DFT results

Crystal, Space group, System, Theory, Remark, Result
Pd4Cu3Sn2, C2/m, "(100) surface, 8.0 Å film", mTASK, doubtful, average DOS within approximately ±0.2 eV of the Fermi level 0.338 states/eV per atom
monoclinic NbO14Sb3Sr4, Cm, -, LAK, doubtful: it includes the strain energy of another functional's geometry, enthalpy of mixing ΔH_mix from the Cmc21 end members Sr2Nb2O7 and Sr2Sb2O7 -6.321 meV atom⁻¹
monoclinic BiCa2MnO6 (010), C2/m, 5.6 Å thick film, HSE, not the ground state, ionization energy 6.28 eV
orthorhombic Ba3OSi (001), Pnma, 14.8 Å thick film, r²SCAN, -, ionization energy 1.71 eV
triclinic AlGaIn2Se6, P1, -, HSE, doubtful: it includes the strain energy of another functional's geometry, enthalpy of mixing ΔH_mix from the Cc end members InGaSe3 and InAlSe3 0.303 meV atom⁻¹
rhombohedral perovskite LaNiO3, -, "P_Ni center, 1/8 substitution", HSE, -, energy of substitution -11.30 eV
tetragonal NbO4W (110), I41md, 7.3 Å thick film, GGA-PBEsol, -, average DOS within approximately ±0.2 eV of the Fermi level 0.239 states/eV per atom
orthorhombic Cu4MoNi3, Pmm2, -, r²SCAN, -, ΔH_f 0.16 eV atom⁻¹
tetragonal Co8Sn, I4/mmm, -, PBEsol+DMFT, -, largest paramagnetic-state d-shell local moment at long times 0.839 μ_B; maximum instantaneous local moment of a d shell 1.608 μ_B; quasiparticle mass enhancement 2.390
tetragonal Cl2Cs2F4Rh, I4/mmm, "neutral Cl_i center, vs. pure elements, 36 atoms/cell", r2SCAN+D3(BJ), -, E_form 1.17 eV
tetragonal Fe3Ta2Ti, P4/mmm, "neutral V_Fe center (14-fold site), vs. pure elements, 24 atoms/cell", r²SCAN, doubtful, E_form 1.81 eV
Ti4Mo2Si5, C2/c, "Ga substituting for Si (next to 4 Mo, 2 Si and 4 Ti), 1 in 20", r2SCAN+SOC, doubtful: it includes the strain energy of another functional's geometry, energy of substitution 0.64 eV
Sb2Se2Te, R3m, "As substituting for Sb (next to 3 Se and 3 Te), 1 in 14", DD-r2SCANH, -, calculated largest gap near E_F 0.513 eV; calculated energy separation between the highest filled and lowest empty states 0.513 eV
orthorhombic Al3CoHfNi2Zr2, Amm2, -, r²SCAN, -, bulk modulus B_0 152 GPa
monoclinic Al8As2Bi2NPSb2, Pm, -, PBEsol0, doubtful: it includes the strain energy of another functional's geometry, enthalpy of mixing ΔH_mix from the Pm end members Al4PAsBiSb and Al4NAsBiSb 61.33 meV atom⁻¹
orthorhombic ruthenium monoboride (RuB), Immm, -, GGA-PBEsol, -, mean atomic volume 10.1 Å³/atom
HgZn2S3, Imm2, -, HSE, -, calculated min. direct gap 2.031 eV
monoclinic GeSeTe, P21/m, "freestanding sheet, 1L nanosheet", r2SCAN+rVV10, -, mean NN distance 2.598 angstrom; thickness between the outermost atoms 3.017 angstrom; unit-cell parameter a 3.885 angstrom; lattice constant b 8.023 angstrom
trigonal Al3CoCu2 (11-20), P3m1, 5.4 Å thick film, HSE, -, average DOS within approximately ±0.2 eV of the Fermi level 0.244 states/eV per atom; spin polarisation of the electronic states near the Fermi level 14.95 %; largest on-site spin moment 1.827 μ_B
CsCrP2S7, C2, "Cl substituting for S (site 1 of 4), 1 in 28", GGA-PBEsol, -, energy of substitution 0.36 eV
monoclinic Ba2CaMoO6, C2/m, "neutral V_O center (5-fold site), 30-site supercell", r2SCAN50, "doubtful: a hybrid seldom loses a moment, so this one has probably kept a false state from its start", calculated largest gap near E_F 3.296 eV; calculated energy separation between the highest filled and lowest empty states 3.296 eV; total spin moment per cell 0.000 μ_B; largest on-site spin moment 0.610 μ_B
monoclinic CrF5Sr, C2/c, -, r²SCAN, -, unit-cell parameter a 9.299 angstrom; lattice constant b 6.715 angstrom; unit-cell edge length c 7.713 angstrom
hexagonal LaNi4Sc, P6/mmm, -, GGA-PBEsol, -, mean atomic volume 16.3 Å³/atom
monoclinic S4Se2TiZr2, Cm, -, optB88-vdW, doubtful, average electron effective mass 0.70 m₀